{"formula": "θ-CuAl2 (101)[010] symmetric tilt grain boundary with P replacing Cu", "case": "boundary loaded with 1.08 solute atoms per nm²", "xc": "r2SCAN meta-GGA", "remark": "not checked against measurements; a lower structure of the clean boundary exists; the solute's site lies off the boundary plane", "minimum E_seg with respect to an equivalent bulk CuAl2 site (negative if bound) [eV]": -0.01}